Calculated properties

Within DFT-r2SCAN, orthorhombic CsRbPt3S4 (space group Fmm2, no. 42) (remark: doubtful) is found to have a conduction-band effective mass of 0.99 m_0. Within PET-OMat-S+D3(BJ) (machine-learned potential), trigonal In3AlGa2N6(10-10) (space group P31m, no. 157) (film 10.1 angstroms in thickness) is found to have a surface energy γ of 1.50 J/m^2. monoclinic InSb3Se3Te3 (space group Pm, no. 6) was studied in PBE+D3(BJ), where its atomic volume equals 28.3 Å³/atom. Within DFT (LDA), orthorhombic HfZr2N3(010) (space group Immm, no. 71) (film 4.5 angstroms in thickness) is found to have a work function of 2.94 eV. P substituting for S in a sheet of In6TeSe3S2 (1 in 6) was studied in r2SCAN+D3(BJ) (remark: doubtful), where its E_vac − E_CBM equals 5.66 eV. Within optB88-vdW, pyrite-type PdAs2(001) (film 6.0 angstroms in thickness) (remark: doubtful: it includes the strain energy of another functional's geometry) is found to have a surface energy γ of 0.92 J/m^2. A sheet of InTe (space group P63/mmc) (1 layer) was studied in r2SCAN+rVV10, where its E_vac − E_CBM equals 3.73 eV. cubic BaSrTi2O6 (space group Fm-3m, no. 225) was studied in DFT-PBE, where its mass density equals 5.449 g/cm^3, its mean nearest-neighbor separation equals 2.160 angstrom, its cell parameter a equals 7.979 angstrom, its Sr–neighbour distance averaged over the 12 closest atoms equals 2.821 angstrom and its Ba–neighbour distance averaged over the 12 closest atoms equals 2.821 angstrom. A Zr_Ti center in orthorhombic TiGeSi (space group Fdd2, no. 43) (8.33% Zr-doped) was studied in DFT-r2SCAN, where its average DOS within approximately ±0.4 eV of the Fermi level equals 0.338 states/eV per atom. Within DFT-PBE, hcp Ni(11-20) (space group P63/mmc, no. 194) (film 6.2 angstroms in thickness) is found to have a spin polarization near the Fermi level of -80.16 % and a largest on-site spin moment of 0.737 Bohr magnetons. Within PET-MAD-S 1.6 (machine-learned potential), a K_Cs center in tetragonal CsAgF3 (space group I4/mcm, no. 140) (1/6 substitution) (remark: doubtful) is found to have a ΔE_sub of 0.21 eV. A Sn_Si^{0} center (site 2 of 2) in tetragonal HfSnSi2O8 (space group I-4m2, no. 119) (36-atom simulation cell, with respect to the elemental phases) was studied in RPBE (remark: doubtful: it includes the strain energy of another functional's geometry), where its ΔEf equals 6.47 eV.